Simulation summary

crystal & case & theory & remark & log10(rate on oxidised TiN / rate on SiO$_{2}$) at 150 °C & log10(rate on oxidised TiN / rate on SiO$_{2}$) at 250 °C & log10(rate on oxidised TiN / rate on SiO$_{2}$) at 350 °C \\
\hline
TiN(111) bearing a full monolayer of O on the next N sites, one third of them capped with H, vs. amorphous SiO$_{2}$ at 4.1 OH/nm² & initial uptake of bis(cyclopentadienyl)cobalt with no inhibitor, p$_{precursor}$ = 10 Pa & transition-state theory on r²SCAN+rVV10 (no better than guessing on published processes) & this method missed its lab check on sticking probabilities; first steps on ideal surfaces, not a film's selectivity; one patch of a glass that a learned potential made; the slab has a lower form; this approach missed its lab check on selectivity; uptake on oxidised TiN is rough & 2.4 & 1.7 & 1.6 \\